Task: estimate the HSE06 result for a substitutional S impurity at the C site complexed with a Si vacancy in 4H-silicon carbide (4H polytype, charge -1, spin 1/2, on the hexagonal site of C and the quasi-cubic site of Si, about C1 symmetry, nucleus: C with 4 Si at 1.87 to 1.91 Å, 2.91 Å from the atom with the most spin).
Answer: isotropic ¹³C hyperfine coupling constant 18.0 MHz, dipolar ¹³C hyperfine coupling constant T (A∥ = a_iso + 2T) 4.89 MHz, net spin within the atom's Voronoi cell 0.044 electrons, integrated s spin density inside the atomic PAW sphere 0.003 electrons and site-projected net spin of p character (PAW sphere) 0.025 electrons

Task: estimate the DD-PBE0 on HSE06 geometries result for Ga on a lattice site in diamond (carbon) (charge +1, spin 1, about C3v symmetry, nucleus: C with 4 C at 1.53 to 1.54 Å, 3.73 Å from the atom with the most spin, mean of 6 alike) (remark: probably depends on the cell's size).
Answer: isotropic ¹³C hyperfine coupling constant 1.11 MHz, dipolar ¹³C hyperfine coupling constant T (A∥ = a_iso + 2T) 0.93 MHz and net spin within the atom's Voronoi cell 0.011 electrons